Simulation summary

Compound; Symmetry; Theory; Conduction-band effective mass [m₀]
CuTi₃V₂(PO₄)₆; #1; r²SCAN+U; 34.00
C₁₀H₆Br₂O₂S₃; #2; r²SCAN+rVV10; 4.60
KCu₇S₄; #1; r2SCAN; 0.39
AcNbO₄; #88; r2SCAN; 3.50
Zn2P2O7; C2; r2SCAN; 0.54
C₂₄H₂₃NO₅S; #1; r²SCAN+rVV10; 6.60
elpasolite-type Rb₂NaAlF₆; -; r2SCAN; 0.50
VI2·2H2O; P-1; r²SCAN+U+rVV10; 2.20
CdFeI₄; #82; r²SCAN+U+rVV10; 13.00
Sb₂S₆O₂₁; #2; r²SCAN+rVV10; 3.50
diaboleite (Pb₂Cu(OH)₄Cl₂); -; r²SCAN+rVV10; 16.00
BaGaTaO₅; #15; r2SCAN; 0.83